r²SCAN on r²SCAN+rVV10 geometries gives a Cl atom (in ClH2Si; bonded to Si, and to Cu of the surface) of reacted SiH2Cl2 (split into ClH2Si (on Cu and O) and Cl (on Cu)) on bare Cu2O(111) (coverage 0.81 per nm²) (remark: another termination may be more stable; the surface is metastable, as it has a lower form; includes a rearrangement of the slab; other products may be lower) a ground-state partial charge on Cl from Bader analysis of -0.69 e, a Bader charge on core-ionised Cl, counting the hole's positive charge of -0.04 e and an adsorbate's uptake of Bader electrons in response to core ionisation (overstates the charge transfer) of 0.28.